DFT results

rhombohedral IrRh3B3 (space group R-3, rhombohedral) by r²SCAN → unscreened Drude plasma energy 3.57 eV, lowest principal unscreened plasma frequency 3.17 eV, solar absorptivity of the opaque material 43 %, light transmittance τ_v of a 10 nm layer 28 %, spectral extent of optical hyperbolicity 0.00 eV, interband ε_2 averaged over 800–2500 nm 40
Ba6BiSb2Br3 (space group C2/m) by r2SCAN+rVV10 → average Bader volume of Ba 31.4 Å³, average Bader volume of Bi 60.7 Å³, average Bader volume of Sb 58.9 Å³, average Bader volume of Br 44.9 Å³